First-principles data

Formula	System	Method	Remark	Result
(101) surface of α-cristobalite SiO<sub>2</sub> with 4.9 fluorine atoms per square nanometer	etch step (*O)3SiF + H(g) → (*O)2SiF• + *OH (H• breaking the Si-O back bond, from the O side), cell area 1.63 nm²	HSE06-D3(BJ)//r2SCAN+rVV10 with a ωB97M-V cluster correction	not checked against measurements	ΔE<sub>ads</sub> prior to reaction (< 0 when bound) 0.00 eV; product energy minus the sum of the isolated reactant energies 1.22 eV
Si(100)-(2×1):Cl with one Cl per dimer atom	etch step ClF3(g) → ClF (near the surface, with no covalent bond to it) + F (held as an anion, near the surface but with no covalent bond to it) + F (on the site's own Si), with the surface's Si-Si parted (the first reaction of ClF3 near the Si-Si dimer bond of (*Si)2(*SiCl)SiCl), cell area 1.18 nm²	rev-vdW-DF2//r2SCAN+rVV10	not checked against measurements	ΔE<sub>ads</sub> prior to reaction (< 0 when bound) -0.31 eV
bare Ge(111), with adatoms and rest atoms (2×2)	etch step PF3(g) → F (on 1 Ge) + PF2 (on 1 Ge) (PF3 breaking its P-F bond), cell area 1.66 nm²	r2SCAN+rVV10	not checked against measurements	ΔE<sub>ads</sub> prior to reaction (< 0 when bound) -0.31 eV; product energy minus the sum of the isolated reactant energies -0.19 eV
β-Si3N4(0001) with 6.0 NH2 and 6.0 NH per nm²	reaction N-Ta(NMe2)4* + N2H4 → N-Ta(NMe2)3(NHNH2)* + HNMe2 (co-reactant's ligand exchange; following N-H* + Ta(NMe2)5 → N-Ta(NMe2)4* + HNMe2; the grafted Ta is bonded to one NH of the surface), 1.50 nm² cell	HSE06-D3(BJ)//r2SCAN+rVV10	not checked against measurements	ΔE<sub>ads</sub> of the pre-reaction complex (negative when bound) -0.53 eV; reaction energy with reactants and products at infinite separation 0.42 eV; reaction energy from separated reactants to separated products at the most favorable site found -0.37 eV; energy of reaction with all products still adsorbed, relative to the isolated reactants 0.41 eV; energy cost of releasing the product molecule from the surface into the gas phase 0.01 eV
clean monoclinic HfO<sub>2</sub>(-111)	reaction ZrCp(NMe2)3 → Zr(C5H5)(NMe2)2* + NMe2* (dissociative adsorption), 1.31 nm² supercell	ωB97M-V//r2SCAN+rVV10	not checked against measurements; a more strongly bound state lies off this path	adsorption energy of the reactant before it reacts (negative values mean binding) -3.16 eV